Computed values

formula  symmetry  functional  result
CaPdPtAl5  Imm2  r²SCAN  energy width ΔE of the hyperbolic window 0.00 eV; average interband ε₂ between 800 and 2500 nm 36
HfGe2F8  C2/m  r²SCAN+rVV10 shifted to the HSE06 gap  n (λ = 589 nm, E at 6° to c) 1.63; RI at 589 nm (along b) 1.68; 589 nm index of refraction with vibration direction approximately normal to (100) 1.68